We ran Stillinger-Weber (force field) on HgZnSeTe [P-4m2] and found that its lowest optical phonon frequency at Γ (imaginary shown as negative) is 38.72 cm⁻¹.

When GdAsSO2 [Cm] is calculated with SevenNet-l3i5 (machine-learned potential), the lowest optical phonon frequency at Γ (imaginary shown as negative) is 55.28 cm⁻¹.

When Cu2HgGeSeS2Te [Cm] is calculated with PBEsol, the lowest optical phonon frequency at Γ (imaginary shown as negative) is 31.21 cm⁻¹.

When NbMn4Mo5 [P4/mmm] is calculated with PET-OMat-S (machine-learned potential), the lowest optical phonon frequency at Γ (imaginary shown as negative) is 56.73 cm⁻¹.

We ran r²SCAN+D3(BJ) on C5H10N2O6 [P21] (at 6 GPa) and found that its lowest optical phonon frequency at Γ (imaginary shown as negative) is 75.41 cm⁻¹.

We ran PET-OMat-S+D3(BJ) (machine-learned potential) on the lithium vanadium oxide Li7VO6 [R3] and found that its lowest optical phonon frequency at Γ (imaginary shown as negative) is 188.8 cm⁻¹.

When NiPtAl12 [P-1] is calculated with PBEsol, the lowest optical phonon frequency at Γ (imaginary shown as negative) is 39.90 cm⁻¹.

When the thallium uranium fluoride TlUF6 [R-3] is calculated with PBEsol, the lowest optical phonon frequency at Γ (imaginary shown as negative) is 28.39 cm⁻¹.

When Cd4SSe2Te [P-4m2] is calculated with PBEsol, the lowest optical phonon frequency at Γ (imaginary shown as negative) is 27.91 cm⁻¹.

When the barium tin phosphide BaSn7P10 [P1] is calculated with PET-MAD-S 1.6+D3(BJ) (machine-learned potential), the lowest optical phonon frequency at Γ (imaginary shown as negative) is 32.18 cm⁻¹.

When NbCu2 intermetallic [I4/mmm] is calculated with PBEsol, the lowest optical phonon frequency at Γ (imaginary shown as negative) is 158.1 cm⁻¹.

When Sr5N2Se2 [C2/m] is calculated with MACE-MPA-0 (machine-learned potential), the lowest optical phonon frequency at Γ (imaginary shown as negative) is 35.00 cm⁻¹.